First-principles data

* amorphous SiO2 with 4.1 OH per nm², reaction [C4H9O3P]H* + Ru(EtCp)2 → [C4H9O3P]Ru(EtCp)* + EtCpH (Ru(EtCp)2 = bis(ethylcyclopentadienyl)ruthenium) at a full inhibitor layer of butylphosphonic acid (bound by BuPO3H2 + OH* → PC4H10O3* + H2O; 3.4 per nm²), 1.45 nm² cell, gas at 10 Pa: transition-state theory on rev-vdW-DF2//r2SCAN+rVV10 (remark: not checked against measurements; an upper limit; assumes that the by-product leaves freely; from a constrained structure, not a true saddle; one patch of a glass that a learned potential made; the final products' energy is unknown; the slab has a lower form; with estimated vibrations) log10 of the net rate per site in s⁻¹ at 150 °C, ignoring competing reactions -31.7, log10 of the net rate per site in s⁻¹ at 250 °C, ignoring competing reactions -26.3, log10 of the net rate per site in s⁻¹ at 350 °C, ignoring competing reactions -22.6
* amorphous HfO2 with 6.7 OH per nm², reaction O-H* + Hf(MeCp)2Me2 → O-Hf(MeCp)2Me* + CH4 (Hf(MeCp)2Me2 = dimethylbis(methylcyclopentadienyl)hafnium) at a full inhibitor layer of bis(dimethylamino)dimethylsilane (bound by SiMe2(NMe2)2 + H* → SiC4H12N* + C2H7N; 1.7 per nm²), less one molecule per cell,, 1.19 nm² cell, gas at 10 Pa: transition-state theory on optB88-vdW//r2SCAN+rVV10 (remark: not checked against measurements; one patch of a glass that a learned potential made; with estimated vibrations) log10 of the net rate per site in s⁻¹ at 150 °C, ignoring competing reactions -0.1, log10 of the net rate per site in s⁻¹ at 250 °C, ignoring competing reactions 1.6, log10 of the net rate per site in s⁻¹ at 350 °C, ignoring competing reactions 1.0
* bare Cu(111) slab, reaction SiH3(NiPr2) → C6H16NSi* + H* (by C-H scission; SiH3(NiPr2) = (diisopropylamino)silane) at a full inhibitor layer of aniline (bound by aniline → C6H6N* + ½ H2; 5.4 per nm²), less one molecule per cell,, cell footprint 1.48 nm², gas pressure set to 10 Pa: transition-state theory on rev-vdW-DF2//r2SCAN+rVV10 (remark: not checked against measurements; assumes that the H is carried off; with estimated vibrations) log10 of the net rate per site in s⁻¹ at 150 °C, ignoring competing reactions -29.9, log10 of the net rate per site in s⁻¹ at 250 °C, ignoring competing reactions -24.5, log10 of the net rate per site in s⁻¹ at 350 °C, ignoring competing reactions -20.7
* amorphous Al2O3 with 7.2 OH per nm², reaction WF6 → WF5* + F* at a full inhibitor layer of aniline (bound by aniline + OH* → C6H6N* + H2O; 4.5 per nm²), 1.11 nm² cell, gas at 10 Pa: transition-state theory on rev-vdW-DF2//r2SCAN+rVV10 (remark: not checked against measurements; a higher saddle may lie on the way; one patch of a glass that a learned potential made; the product can fall back, so it assumes a further step that takes 1 s; the slab has a lower form; with estimated vibrations) log10 of the net rate per site in s⁻¹ at 250 °C, ignoring competing reactions -36.4, log10 of the net rate per site in s⁻¹ at 400 °C, ignoring competing reactions -31.2, log10 of the net rate per site in s⁻¹ at 550 °C, ignoring competing reactions -27.9
* bare TiN(100) slab, reaction AcOH → OAc* + H* (by O-H scission, with the H going to the surface's N; AcOH = acetic acid), cell footprint 1.16 nm², gas pressure set to 10 Pa: transition-state theory on rev-vdW-DF2//r2SCAN+rVV10 (remark: this method missed its lab check on sticking probabilities; its electronic state is in doubt; the product can fall back, so it assumes a further step that takes 1 s; the saddle may be that of another motion) log10 of the net rate per site in s⁻¹ at 150 °C, ignoring competing reactions 4.4, log10 of the net rate per site in s⁻¹ at 250 °C, ignoring competing reactions 1.4, log10 of the net rate per site in s⁻¹ at 350 °C, ignoring competing reactions -0.9, log10 of the net rate per site in s⁻¹ at 450 °C, ignoring competing reactions -2.6
* β-Si3N4(0001) surface terminated with 6.0 OH nm⁻² and 6.0 NH nm⁻², reaction O-H* + MoCl5 → O-MoCl4* + HCl at a full inhibitor layer of (dimethylamino)trimethylsilane (bound by SiMe3(NMe2) + H* → SiC3H9* + C2H7N; 2.0 per nm²), cell footprint 1.50 nm², gas pressure set to 10 Pa: transition-state theory on r2SCAN+rVV10 (remark: not checked against measurements; from a constrained structure, not a true saddle; the slab has a lower form; with estimated vibrations) log10 of the net rate per site in s⁻¹ at 250 °C, ignoring competing reactions -13.8, log10 of the net rate per site in s⁻¹ at 400 °C, ignoring competing reactions -10.8, log10 of the net rate per site in s⁻¹ at 550 °C, ignoring competing reactions -8.9
* bare W(110) slab, reaction HfCl4 → HfCl3* + Cl* at a full inhibitor layer of trichloro(propyl)silane (bound by Si(nPr)Cl3 → SiC3H7* + 3 Cl*; 1.3 per nm²), less one molecule per cell,, cell footprint 1.48 nm², gas pressure set to 10 Pa: transition-state theory on optB88-vdW//r2SCAN+rVV10 (remark: not checked against measurements; the product can fall back, so it assumes a further step that takes 1 s; with estimated vibrations) log10 of the net rate per site in s⁻¹ at 150 °C, ignoring competing reactions -0.3, log10 of the net rate per site in s⁻¹ at 250 °C, ignoring competing reactions -0.1, log10 of the net rate per site in s⁻¹ at 350 °C, ignoring competing reactions 0.0
* bare Ru(0001) slab, reaction Hthd → thd* + H* (by O-H scission; Hthd = 2,2,6,6-tetramethyl-3,5-heptanedione (enol)), cell footprint 1.57 nm², gas pressure set to 10 Pa: transition-state theory on optB88-vdW//r2SCAN+rVV10 (remark: r2SCAN+rVV10 missed its lab check on sticking probabilities; with estimated vibrations) log10 of the net rate per site in s⁻¹ at 150 °C, ignoring competing reactions 4.3, log10 of the net rate per site in s⁻¹ at 250 °C, ignoring competing reactions 4.2, log10 of the net rate per site in s⁻¹ at 350 °C, ignoring competing reactions 4.2, log10 of the net rate per site in s⁻¹ at 450 °C, ignoring competing reactions 4.2
* bare Mo(110) slab, reaction Mo(PhEt)2 → C16H19Mo* + H* (by C-H scission; Mo(PhEt)2 = bis(ethylbenzene)molybdenum) at a full inhibitor layer of trimethoxy(propyl)silane (bound by Si(nPr)(OMe)3 → SiC5H13O2* + CH2O* + ½ H2; 2.0 per nm²), cell footprint 1.54 nm², gas pressure set to 10 Pa: transition-state theory on optB88-vdW//r2SCAN+rVV10 (remark: not checked against measurements; an unconfirmed saddle; assumes that the H is carried off; with estimated vibrations) log10 of the net rate per site in s⁻¹ at 150 °C, ignoring competing reactions -4.2, log10 of the net rate per site in s⁻¹ at 250 °C, ignoring competing reactions -3.8, log10 of the net rate per site in s⁻¹ at 350 °C, ignoring competing reactions -3.5
* Si(100)-(2×1):Cl with one Cl per dimer atom, reaction SiH3Me → SiH2Me* + H* (opening one of the surface's Si-Si bonds; SiH3Me = methylsilane), cell footprint 1.18 nm², gas pressure set to 10 Pa: transition-state theory on rev-vdW-DF2//r2SCAN+rVV10 (remark: this method missed its lab check on sticking probabilities; a higher saddle may lie on the way; the product can fall back, so it assumes a further step that takes 1 s; with estimated vibrations) log10 of the net rate per site in s⁻¹ at 150 °C, ignoring competing reactions -22.5, log10 of the net rate per site in s⁻¹ at 250 °C, ignoring competing reactions -20.0, log10 of the net rate per site in s⁻¹ at 350 °C, ignoring competing reactions -18.9, log10 of the net rate per site in s⁻¹ at 450 °C, ignoring competing reactions -18.0
* amorphous Ta2O5 surface with an OH density of 4.7 nm⁻², reaction O-H* + Ru(EtCp)2 → O-Ru(EtCp)* + EtCpH (Ru(EtCp)2 = bis(ethylcyclopentadienyl)ruthenium) at a full inhibitor layer of butanethiol (bound by BuSH + OH* → C4H9S* + H2O; 3.1 per nm²), less one molecule per cell,, cell footprint 1.27 nm², gas pressure set to 10 Pa: transition-state theory on ωB97M-V//r2SCAN+rVV10 (remark: not checked against measurements; no saddle was found; one patch of a glass that a learned potential made; the products lie above the transition state; the slab has a lower form; with estimated vibrations) log10 of the net rate per site in s⁻¹ at 150 °C, ignoring competing reactions -11.3, log10 of the net rate per site in s⁻¹ at 250 °C, ignoring competing reactions -5.9, log10 of the net rate per site in s⁻¹ at 350 °C, ignoring competing reactions -4.1